Q: What does DFT-PBEsol give for hexagonal Nb$_3$Ru$_3$GeSi$_2$ [P$\bar{6}$2m, #189]?
A: The V/N is 15 Å³ per atom.

Q: What does DFT-HSE06 give for an In substitutional on Pd ($\mathrm{In_{Pd}}$) (11-fold site) in trigonal Pd$_2$Ge [P31m, #157] (on 1 of 18 sublattice sites)?
A: The substitution energy is 1.2 eV.

Q: What does HSEsol give for triclinic KCl$_2$ [P$\bar{1}$, #2]?
A: The theoretical electronic band gap is 3.8 eV.

Task: estimate the DFT-PBEsol result for a neutral Ga-on-Mg antisite in Mg6Ga5N [R-3c] (24-atom cell).
Answer: density of states N(E) averaged over approximately E$_F$ ± 0.4 eV 0.301 states/eV per atom

Q: What does r2SCAN+D3(BJ) give for a Bi substitutional on Ta ($\mathrm{Bi_{Ta}}$) (site 1 of 2) in hexagonal SrTa$_4$O$_{11}$ [P6$_3$22, #182] (on 1 of 8 sublattice sites)?
A: The substitution energy is 8.1 eV.

Q: What does DFT-HSE06 give for the (110) surface plane of tetragonal Y$_2$RuNi [P4/mmm, #123] (t$_{film}$ = 7.1 Å)?
A: The density of states N(E) averaged over approximately E$_F$ ± 0.2 eV is 0.634 states/eV per atom.

Task: estimate the DFT-r2SCAN result for the (10-10) surface of Sc3RuPt2 [P-3m1] (3.9 Å film).
Answer: mean NN distance 2.633 Å, z$_{max}$ − z$_{min}$ of the slab's atomic positions 2.673 Å and separation of the closest pair of atoms 2.572 Å

Q: What does MACE-MPA-0 (machine-learned potential) give for the neutral Pb self-interstitial ($\mathrm{Pb_{i}}$) in trigonal PbRuTeO$_6$ [P312, #149] (27-atom supercell, referenced to the pure elements)?
A: The energy of formation is 0.7 eV.

Q: What does DFT-r2SCAN give for the (11$\bar{2}$0) surface plane of trigonal CsMnVCl$_6$ [P312, #149] (t$_{film}$ = 6.3 Å)?
A: The magnetization M is 0.8 Bohr magnetons per atom.

Task: estimate the DFT-r2SCAN result for rhombohedral Y$_8$C$_3$N [R$\bar{3}$m, #166].
Answer: density of states N(E) averaged over approximately E$_F$ ± 0.4 eV 0.686 states/eV per atom

Task: estimate the r2SCAN+rVV10 result for a two-dimensional crystal of rhombohedral ScGeBiTe$_4$ [R3m, #160] (1L) (remark: doubtful).
Answer: CBM depth below vacuum 5.0 eV

Q: What does DFT-r2SCAN give for In3AlP2As2 [Fmm2]?
A: The V/N is 26 Å³ per atom.

Q: What does PET-OMAD-S (machine-learned potential) give for orthorhombic SrCa$_2$Zn$_2$ [Cmmm, #65]?
A: The ΔE$_f$ is -0.2 eV per atom.

Q: What does r2SCAN+D3(BJ) give for Cl substituting for S in 2H-NbS2 [P63/mmc] (1 in 16)?
A: The substitution energy is -0.9 eV.

Q: What does PBEsol+DMFT give for tetragonal Ti$_4$Fe$_5$Ga [P4/mmm, #123]?
A: The long-time d-shell moment in the paramagnet (maximum over sites) is 0.222 μ_B, the maximum short-time (τ = 0) d-shell moment is 1.710 μ_B and the quasiparticle mass enhancement factor m*/m$_b$ is 1.305.

Task: estimate the HSE03 result for the (110) surface plane of tetragonal MoGaO$_4$ [I4$_1$md, #109] (t$_{film}$ = 6.9 Å).
Answer: maximum spin magnetic moment on a single atom 0.802 μ_B